Calculations on CuAu-ordered GaAlN2 with HSE06 yield a volume of 10.9 Å³ per atom. Calculations on GaAl4N5 [#44] with r2SCAN yield a volume of 10.6 Å³ per atom. Calculations on In3PS3 [#20] with HSE06 yield a volume of 27.1 Å³ per atom. Calculations on ScSiSe [#129] with r2SCAN yield a volume of 18.8 Å³ per atom. Calculations on Be12AlB6 [C2/m] with r2SCAN yield a volume of 8.1 Å³ per atom. Calculations on K3SmI6 [#14] with r²SCAN+rVV10 yield a volume of 43.2 Å³ per atom. Calculations on BaMgNi2O6 [#148] with r2SCAN yield a volume of 13.3 Å³ per atom. With r2SCAN, we obtain for cubic perovskite KBiO3 [Pm-3m] a volume of 14.8 Å³ per atom. Calculations on TaV2S6 [#11] with r²SCAN+rVV10 yield a volume of 18.7 Å³ per atom. Calculations on SrCaN [R3m] with r2SCAN yield a volume of 26.7 Å³ per atom. With r2SCAN, we obtain for GePS [#52] a volume of 23.6 Å³ per atom. Calculations on ZnAl2SiN4 [P-42m] with r2SCAN yield a volume of 10.3 Å³ per atom. With HSE06, we obtain for Si2O(BO3)2 [Cm] a volume of 17.0 Å³ per atom. Calculations on Tl3BiF6 [#14] with r2SCAN yield a volume of 21.1 Å³ per atom. With r2SCAN, we obtain for KAg3Au2 [#191] a volume of 21.7 Å³ per atom. With r2SCAN, we obtain for LiCaN [#14] a volume of 14.0 Å³ per atom.